Q: What does r²SCAN give for Tm6Ta5C11 (R-3m)?
A: The formation energy is -0.68 eV/atom.